Simulation summary

With r²SCAN, we obtain for a Rb₂LaF₅(101) slab (space group Pnma, #62) a specific surface energy of 0.29 J/m². With r²SCAN, we obtain for a Ti₂ON₂(011) slab (space group Iba2, #45) a specific surface energy of 1.47 J/m². With r²SCAN, we obtain for an Y₃CuTe₅(001) slab (space group Cm, #8) a specific surface energy of 0.38 J/m². With r²SCAN, we obtain for a Li₄W₂Mn₃H₁₈(112) slab (space group Imm2, #44) (treated as non-magnetic) (remark: perhaps lowered by a distortion) a specific surface energy of 0.66 J/m². Calculations on the (110) surface of Na2CoAlO4 (space group Pc) with r²SCAN (remark: may be polar) yield a specific surface energy of 0.89 J/m². Calculations on the (102) surface of Na2CdZnBr4 (space group I-42m) with r²SCAN yield a specific surface energy of 0.01 J/m². Calculations on the (111) surface of ScNi3H (space group Pm-3m) (no spin) with GGA-PBEsol yield a specific surface energy of 1.51 J/m². With r²SCAN, we obtain for an Ir₂WO₆(211) slab (space group P4₂/mnm, #136) a specific surface energy of 1.57 J/m². With r2SCAN+rVV10, we obtain for a SrCa₃Pb₂Sn₂Po₆Te₂(010) slab (space group Fmmm, #69) a specific surface energy of 0.38 J/m². Calculations on a Mn₃RuIr₂Si₃(131) slab (space group Amm2, #38) with r²SCAN yield a specific surface energy of 1.80 J/m². With r2SCAN+U, we obtain for a Mn₂MoF₇(100) slab (space group C222₁, #20) a specific surface energy of 0.65 J/m². Calculations on the (311) surface of Sc6Os7Al16 (space group Fm-3m) with r²SCAN yield a specific surface energy of 1.98 J/m². Calculations on a Ti₃TcO₈(101) slab (space group C222, #21) with r²SCAN yield a specific surface energy of 0.86 J/m². Calculations on the (110) surface of Cs4VS4 (space group P42/nmc) with r2SCAN+rVV10 yield a specific surface energy of 0.18 J/m². Calculations on a NaOH·H₂O(001) slab (space group C2/m, #12) with r2SCAN+rVV10 (remark: perhaps lowered by a distortion) yield a specific surface energy of 0.29 J/m². Calculations on the (-111) surface of Al2Ge2O7 (space group P1) with GGA-PBEsol (remark: may be polar) yield a specific surface energy of 1.23 J/m². With r²SCAN, we obtain for a cubic Laves phase ZrNi₂(111) slab (treated as non-magnetic) a specific surface energy of 2.11 J/m². With r²SCAN, we obtain for a BaB₂O₄(0001) slab (space group R3c, #161) a specific surface energy of 0.34 J/m². With r2SCAN+rVV10, we obtain for a CsVN₂(331) slab (space group Fd3̄m, #227) a specific surface energy of 1.50 J/m². With r²SCAN, we obtain for a ThHf₂Fe₉(0001) slab (space group R3̄m, #166) a specific surface energy of 2.06 J/m². With r²SCAN, we obtain for a ZrNb₂MoAs₄(210) slab (space group Pm, #6) a specific surface energy of 1.43 J/m². With r²SCAN, we obtain for the (01-15) surface of Mn2Fe2Co (space group R3m) a specific surface energy of 2.12 J/m². With r²SCAN, we obtain for a Zr₃VPd₄Pb₄(311) slab (space group P4̄3m, #215) a specific surface energy of 1.44 J/m². With r²SCAN, we obtain for the (2-1-13) surface of V12Cu3Ga5N4 (space group R3) a specific surface energy of 2.64 J/m². Calculations on a Ta₂IrSi(120) slab (space group P4₂/n, #86) with r²SCAN yield a specific surface energy of 2.45 J/m². With GGA-PBEsol, we obtain for a Zr₃O(101̄1) slab (space group R3̄m, #166) a specific surface energy of 1.80 J/m². With r2SCAN+rVV10, we obtain for the (11-21) surface of Cd5MnO4(OH)7F2 (space group P3m1) (no spin) a specific surface energy of 0.40 J/m². With GGA-PBEsol, we obtain for a SmMoRuSi₂(112) slab (space group I4̄m2, #119) a specific surface energy of 1.76 J/m². With r²SCAN, we obtain for a Si₂B₁₁P(401̄) slab (space group Cm, #8) (remark: may be polar) a specific surface energy of 2.91 J/m². With r²SCAN, we obtain for a Mn₁₆Be₈AlSi₂₃(001) slab (space group P4mm, #99) (treated as non-magnetic) a specific surface energy of 2.46 J/m². With r²SCAN, we obtain for a NaGaH₄(010) slab (space group Cmcm, #63) a specific surface energy of 0.13 J/m². With r²SCAN, we obtain for the (10-13) surface of LaGaAl (space group P6/mmm) a specific surface energy of 1.12 J/m².